First-principles data

formula & space group & case & theory & remark & result \\
\hline
TaTe2 & R3m, no. 160 & freestanding sheet, 2L & DFT-LDA & - & density of states within about 0.2 eV of the Fermi level 0.948 states/eV per atom \\
Hf5AlPb2 & I4/mcm, no. 140 & (1 0 1) face, 9.8 Å thick film & DFT (PBEsol) & - & density of states within about 0.2 eV of the Fermi level 1.022 states/eV per atom \\
TaTi2Si3 & P2/m & (100) surface, 8.4 Å film & TM & - & density of states within about 0.2 eV of the Fermi level 0.733 states/eV per atom \\
Sc5Rh4Sn & P4/mmm & (110) surface, 8.9 Å film & N12 & - & density of states within about 0.2 eV of the Fermi level 0.777 states/eV per atom \\
Ti3MoGa2 & P4/mmm, no. 123 & (1 1 0) face, 9.0 Å thick film & DFT (PBEsol) & - & density of states within about 0.2 eV of the Fermi level 0.995 states/eV per atom \\
perovskite RbCuF3 & I4/mcm, no. 140 & (1 0 0) face, 5.9 Å thick film & r2SCAN meta-GGA & - & density of states within about 0.2 eV of the Fermi level 0.220 states/eV per atom \\
FeCoPtNi & I-4m2, no. 119 & (1 0 0) face, 7.3 Å thick film & r2SCAN+rVV10 & - & density of states within about 0.2 eV of the Fermi level 0.785 states/eV per atom; spin polarisation near the Fermi level -65.13 %; largest spin moment on one atom 3.288 μB \\
TiMoC & R3m, no. 160 & (11-20) face, 7.5 Å thick film & HSE06 hybrid DFT & doubtful: the cells may differ in a second way, such as a distortion that only some of them made, so their differences needn't come from the stated change & density of states within about 0.2 eV of the Fermi level 0.455 states/eV per atom \\